First-principles data

The reaction Sn-O + HBr → Sn-Br + H-O of one molecule with one Sn-O bond in amorphous phase of SnO2 (prior to adsorption, one representative bond of length 2.06 Å between the Sn to be attacked (bound to 5 O) and the leaving O (bound to 3 Sn, at 119° and 131° to the bond)) was studied in r²SCAN+rVV10 (remark: a learned potential made the glass), where its Bader effective charge of the Sn being attacked equals 2.54 e and its Bader effective charge of the departing O atom equals -1.30 e.
Within harmonic transition-state theory on RPBE//rev-vdW-DF2, the elementary step SiF2N(CH3)2* → N(CH3)2* + SiF2* over silicon-terminated ZrSi2(021) indexed with c < a < b is found to have a log10 kf(200 °C) in s⁻¹ of 3.7, a log10 kf(300 °C) in s⁻¹ of 5.2, a log10 kf(400 °C) in s⁻¹ of 6.3 and a base-10 logarithm of the per-site reverse rate constant in s⁻¹ at 300 °C and unit coverages of 3.8.
Within RPBE//rev-vdW-DF2, the reaction Zr(CH3O)(MeCp)2* → Zr(CH3O)(MeCp)* + (MeCp)* on Al-terminated D023-ZrAl3(110) (remark: the barrier may be far too high, as the path may not begin at the reactant's lowest pose; no saddle was found on the path) is found to have a proposed-path barrier height above the adsorbed initial state of 0.88 eV.
Within r2SCAN meta-GGA, a Ga atom (bonded to 4 O; to 5 O without the defect; 2.04 Å from the defect) at an O vacancy (charge +2; the missing O was bonded to 3 Ga; nearest metals Ga at 2.0 Å, Ga at 2.0 Å, Ga at 2.3 Å, Ga at 2.8 Å and Ga at 3.0 Å) in amorphous indium gallium oxide with an atomic In:Ga ratio of 1:5 (remark: such values missed their lab check; a learned potential made the glass) is found to have a nuclear quadrupole coupling constant C_Q of ⁷¹Ga of 16.8 MHz and an EFG asymmetry parameter η of 0.85.
The gallium-hafnium pair (Ga_Al–Hf_Al) in theta-alumina (ground-state structure at each charge state q) was studied in DD-r²SCAN (remark: not checked against measurements), where its relaxation volume in charge state -1 with the Fermi level at the valence band maximum equals 13.3 Å³, its relaxation volume for q = -1, EF at the CBM equals 6.0 Å³, its strain derivative of the defect formation energy, dE_f/dε, for biaxial tension in the (001) plane, q = -1, EF at the VBM equals -212 meV/% and its strain coefficient of the formation energy for uniaxial stress along [100], tension positive, charge state q = -1, EF = VBM equals -24 meV/%.
Within ωB97M-V//r²SCAN+rVV10, aniline adsorbed on zinc-blende ZnS(110), with one H2S for each top Zn, a third of them split into SH and H (coverage 0.82 per nm², reacted: its N on 1 Zn, H2S came loose from the slab, and in the surface 1 S-Zn bond opened) (remark: not checked against measurements; other products may be lower) is found to have a reactive adsorption energy E_ads vs. gas-phase adsorbate (more negative = stronger binding) of -1.06 eV.
Within harmonic transition-state theory on r²SCAN+rVV10//rev-vdW-DF2, Al(CH3)2Cl* → Al(CH3)2* + Cl*, Al/Ni-terminated NiAl(110), 3.0 Me-amd nm⁻² precoverage (1.64 nm² cell, Me-amd: N,N'-dimethylacetamidinate) (remark: the same calculation in rev-vdW-DF2 missed its lab check on clean surfaces' barriers; may be too fast, as any rise to the separated fragments isn't counted) is found to have a log10 kf(200 °C) in s⁻¹ of 2.0, a log10 kf(300 °C) in s⁻¹ of 3.4, a log10 kf(400 °C) in s⁻¹ of 4.4 and a log10 of the reactive sticking probability at 300 °C, assuming no blocking by the layer of -9.1.
an extra Ag atom in amorphous SiBCN with 8% H (charge +1, mean over cells) was studied in r2SCAN meta-GGA (remark: not checked against measurements; the glass is a bond-switching model; the guest binds to a flaw of the glass in some cells; the glass settles at the lowest site, which raises the barrier), where its energy barrier to migrate 10 Å from the most stable site equals 1.52 eV.
O3* → O2* + O* on Ru(0001) precovered with 2.9 PF3/nm² (in-plane cell area 1.02 nm²) was studied in optB88-vdW//rev-vdW-DF2 (remark: the same calculation in rev-vdW-DF2 missed its lab check on clean surfaces' barriers; an adsorbed state may be short-lived; only a state on top of the layer, and a chemisorbed one may have been missed; it may split as it lands; no saddle was found on the path), where its proposed-path barrier height above the adsorbed initial state equals 0.07 eV.
Within LDA + Kubo-Greenwood on PBEsol geometries, random vacancies on the Al sublattice of YAl [Cmcm] (12% of Al sites, equivalent to 6.2 per 100 total lattice sites, no thermal vibrations, isotropic average) (remark: even the perfect host changes shape in PBEsol, so it may not keep this structure; many defects may have changed form on relaxing; a cell changed shape, which a film might not allow; not fully relaxed) is found to have a residual (zero-temperature) resistivity of 131 μΩ cm and a ρ_res/c (c = defect concentration) of 21 μΩ cm per % of sites.
The etch step (*N)2SiF2 + HCl(g) → (*N)SiClF2 + *NH (HCl breaking the Si-N back bond; once the site has reacted with 1 HF; the site also has a dative bond to *NH2) on β-Si3N4(0001) terminated with 6.0 NH2/nm² and 6.0 NH/nm² (surface area of 1.50 nm² per cell) was studied in r²SCAN+rVV10 (remark: not checked against measurements; a proton is already shared or passed in the adsorbed state), where its energy of adsorption before the reaction step (negative if bound) equals -1.05 eV.
The etch step (*Br)2(*O)2(*OH)Zn → the surface without it + ZnBr2(g) (ZnBr2 leaving; once the site has reacted with 2 HBr) on clean wurtzite ZnO(10-10) surface (surface area of 1.34 nm² per cell) was studied in HSE06-D3(BJ)//r²SCAN+rVV10 (remark: not checked against measurements; it's only for a move to another site; the saddle may be that of another motion), where its reaction barrier equals 1.52 eV, its reverse reaction barrier with the products still adsorbed equals 1.36 eV and its highest overall barrier between any state and a later state, with the desorption step counted equals 3.21 eV.
one H atom on free-standing graphene with a 21.8° tilt boundary of pentagons and heptagons (at the transition state for passing through) was studied in rev-vdW-DF2 on r²SCAN+rVV10 geometries (remark: bonds of the sheet break open), where its total spin moment Ms equals 1 μB.
The hafnium-magnesium pair (Hf_In–Mg_In) in bixbyite indium oxide [Ia-3] (charge +1, spin 1/2, on the In site with 6 O at a mean 2.18 Å and the In site with 6 O at a mean 2.19 Å, about C1 symmetry, nucleus: O with 4 In at 2.13 to 2.32 Å, 2.66 Å from the atom with the most spin) was studied in r²SCAN on HSE06 geometries, where its ¹⁷O quadrupolar coupling constant CQ equals -2.09 MHz and its site spin magnetisation (Voronoi-cell integration) equals 0.156 electrons.
An ordered monolayer of the sulfonic acid C12H26O3S (R-SO3H → RSO3* + ½ H2, R = dodecyl) on clean Ni(111) (3.21 molecules per square nanometre, with 1 in the computational cell) was studied in r²SCAN+rVV10 on rev-vdW-DF2 geometries (remark: this kind of calculation missed its lab check; such changes were mostly too negative), where its work function change upon coating equals 0.16 eV.
An O atom (bonded to 2 In, 1 Ga and 1 Zn at 1.89 to 2.30 Å) in In-Ga-Zn oxide (amorphous, 2:3:1 metal atomic ratio) (melt-quench model no. 3, without defects) was studied in r2SCAN meta-GGA (remark: such values missed their lab check; a learned potential made the glass; the sign means little, as η is near 1), where its C_Q(¹⁷O) equals -1.65 MHz and its EFG asymmetry parameter η equals 0.91.
Within ωB97M-V/SMD//B3LYP-D4, the fourth transition state in the aqueous cleavage of the Si-N bond of SiF3-N(CH3)SiH3 (a cluster model of SiCN) by water (helped by H3PO4) (3 further explicit waters, etchant at 1 mol/L, associative path; at this point: Si-O breaks and H transfer) is found to have a Wiberg bond index of the Si–N bond to the leaving group of 0.46, an IAO atomic charge at the Si centre of 1.97 e and a net atomic charge of the leaving N from IAO population analysis of -0.78 e.
Within HSE06 hybrid DFT, the scandium-vacancy pair (Sc_Mg–V_Mg) in rock salt magnesium oxide (charge +2, spin 3/2, about C2v symmetry, nucleus: Sc with 6 O at 2.05 to 2.17 Å, part of the defect, 3.57 Å from the atom with the most spin) (remark: not checked against measurements) is found to have an e²qQ/h of ⁴⁵Sc of 6.70 MHz and an EFG asymmetry parameter η of 0.84.
Ta substituting for Si at the coincidence interface of Si-terminated CoSi2(111) with Ta-terminated WC-type TaN(0001) (solute at an Si site, 2.4 Å from the interface plane, 0.86 nm² of interface per solute atom, matching 7:12 surface unit cells, rotated 10.9°, TaN at -2.2% and -2.2% strain) was studied in r2SCAN meta-GGA (remark: not checked against measurements; an idealized interface, with no sites tried inside the TaN), where its E_seg vs. substitutional solute in bulk CoSi2 (E_seg < 0: segregation favored) equals -0.54 eV.
Al-substituted polar orthorhombic HfO2 with Al on 12.5% of cation sites and 3.12% of the O sites vacant to compensate it (biaxially strained (0%) (001) film, single Hf28Al4O62 SQS, coherent polarization reversal by exchange of the polar and nonpolar spacer layers) was studied in r²SCAN+rVV10 (remark: a more distorted form of the stress-free polar phase is lower), where its transition-state cell volume normalized per cation site equals 32.88 Å³ and its computed bandgap energy (at the transition state) equals 4.43 eV.
Within HSE06 on r²SCAN geometries, an O atom (neighbours Ga at 1.92 Å (which has 4 O), Ga at 2.00 Å (4 O), Zn at 2.06 Å (4 O), Zn at 2.26 Å (4 O); 2.39 Å from the defect) at an O vacancy (charge +2; the missing O was bonded to 1 Ga and 3 Zn; nearest metals Ga at 2.0 Å, Zn at 2.1 Å, Zn at 2.7 Å, Zn at 2.8 Å and Ga at 3.4 Å) in In-Ga-Zn oxide (amorphous, 1:3:6 metal atomic ratio) (remark: such values missed their lab check; a learned potential made the glass; the sign means little, as η is near 1) is found to have a C_Q(¹⁷O) of 2.51 MHz and an EFG asymmetry parameter η of 0.94.
The lanthanum-zirconium pair (La_Hf–Zr_Hf) in monoclinic hafnium oxide [P21/c] (charge +2, spin 3/2, about C1 symmetry, nucleus: La with 7 O at 2.34 to 2.42 Å, part of the defect, 4.31 Å from the atom with the most spin) was studied in HSE06 hybrid DFT, where its site spin magnetisation (Voronoi-cell integration) equals 0.039 electrons, its site-projected net spin of s character (PAW sphere) equals 0.006 electrons, its integrated p spin density inside the atomic PAW sphere equals 0.027 electrons, its integrated d spin density inside the atomic PAW sphere equals 0.004 electrons and its f-projected spin magnetization within the atom's PAW sphere equals 0.006 electrons.
The band of the symmetric C-H stretch of CH3 bonded to N (one mode per cell) at the reacting site after the step NMe2* → NMe* + CH3* (earlier: NMe2 is adsorbed alone) on clean Mo(110) (in-plane cell area of 1.1 nm²) was studied in rev-vdW-DF2 (remark: the product may have lower forms), where its average length of the stretching bonds equals 1.105 Å.
the gas-phase dissociative ionization e⁻ + MoCl4(thf)2 → MoCl3(thf)2 + Cl⁺ + 2 e⁻ (thf: tetrahydrofuran) was studied in ωB97M-V//ωB97X-D3(BJ) (remark: not checked against measurements), where its thermochemical reaction threshold ΔE(0 K) equals 15.82 eV.